First-principles data

According to DFT-PBEsol, In4P3As [Cm] (+0.5% biaxial strain in the (010) plane) has a volume of 26.2 Å³ per atom.
According to DFT-PBE, AuK5CS [R3m] has a lattice constant a of 5.351 Å, a density of 2.317 g/cm³ and a mean distance to the nearest neighbour of 2.781 Å.
According to HSE06@PBE, a sheet of SnBiSbTe4 has an ionization potential of 5.19 eV.
According to r2SCAN+rVV10, WTaCN [P3m1] (remark: doubtful) has a mean Fermi velocity of 4.501 10⁵ m/s.
At the DFT (LDA) level, TaSiC2 [P3m1] (on the lattice of VSiC2) shows a density of states within about 0.2 eV of the Fermi level of 0.277 states/eV per atom.
At the B3LYP level, Ba2ZrTiO6 [P4mm] (at 6 GPa) shows a calculated smallest direct gap of 4.391 eV.
At the DFT-PBE level, niobium vanadium nitride (NbVN2) [P3m1] shows a resistivity times mean free path, ρλ (in the basal plane) of 15.33 10⁻¹⁶ Ω m² and a resistivity times mean free path, ρλ (along c) of 15.81 10⁻¹⁶ Ω m².
At the vdW-DF-C09 level, SnZnTiTe4 [R3m] shows a density of states within about 0.2 eV of the Fermi level of 0.397 states/eV per atom, a spin polarisation near the Fermi level of 45.20 % and a largest spin moment on one atom of 0.214 μB.
According to PET-OMat-S+D3(BJ) (machine-learned potential), aluminum gallium nitride (AlGaN2) [P4/mmm] (+1% uniaxial strain along [110]) has an energy relative to the unstrained cell of 0.779 meV/atom and a uniaxial stress, positive in tension of 2.765 GPa.
At the DFT-PBE level, SnSiC2 [P3m1] (P3m1 order with 25% unlike pairs) shows a volume of 13.4 Å³ per atom.
According to DFT-PBEsol, KCoF3 [P4/mmm] (at 1.5 GPa) has a calculated band gap of 0.00 eV.
At the r2SCAN+rVV10 level, PtSn2S3Se3 [Cm] shows a lattice constant a of 19.11 Å, a lattice constant b of 3.703 Å, a lattice constant c of 5.902 Å, a density of 6.087 g/cm³, a mean distance to the nearest neighbour of 2.519 Å and a β of the conventional cell of 90.06 °.
At the PBE+U level, FeLiC2O6 [R32] (+0.75% uniaxial strain along [0001]) shows a largest spin moment on one atom of 4.220 μB.
At the DFT-PBE level, ScBAs2 [Cm] (-1.5% biaxial strain in the (001) plane) shows a volume of 17.2 Å³ per atom.
According to PBE+D3(BJ), HfSSe [P-3m1] (P-3m1 order with 25% unlike pairs) has an energy relative to the P3m1 order with 25% unlike pairs of -2.775 meV/atom.
According to DFT-PBEsol, Al2GaB3N6 [Cm] (+1.5% uniaxial strain along [100]) has a hole mass (harmonic mean over directions) of 0.796 m_e, an energy relative to the unstrained cell of 2.234 meV/atom and a uniaxial stress, positive in tension of 5.797 GPa.
At the GFN1-xTB (tight binding) level, wurtzite GaN [P63mc] (+1% biaxial strain in the (0001) plane) shows an energy relative to the unstrained cell of 1.710 meV/atom and a mean in-plane stress, positive in tension of 2.090 GPa.
At the r2SCAN+rVV10 level, AlBN2 [P-6m2] (on the lattice of GaBN2) shows a calculated band gap of 2.83 eV.
According to PBE+U, europium iridium rhodium phosphide (Eu2Ir6Rh6P7) [P-3] has a largest spin moment on one atom of 6.670 μB.
According to vdW-DF-cx, tungsten trioxide (WO3) [Pm-3m] (remark: without LO-TO splitting) has a highest zone-center phonon frequency of 585 cm⁻¹.
In the lab, ZrOS (P213) shows a = 5.696 Å and a density of 4.87 g/cm³ (cubic). At the DFT-PBE level, cubic zirconium oxysulfide shows a lattice constant a of 5.745 Å, a density of 4.879 g/cm³ and a mean distance to the nearest neighbour of 2.261 Å.
According to AM05, VMnZn6 [P4/mmm] (remark: doubtful: it includes the strain energy of another functional's geometry) has a formation energy of -0.04 eV per atom.
Experimentally, unstrained SiC (3C, F-43m) has a smallest direct gap of 6.0 eV (298 K). At the hybrid DFT (HSE06) level, 6H-silicon carbide (+1.6% biaxial strain in the (0001) plane, other dimensions held) shows a calculated smallest direct gap of 4.155 eV.
According to rSCAN, SnGeBi2Te5 [R3m] (-1.5% biaxial strain in the (0001) plane) has a calculated band gap of 0.00 eV.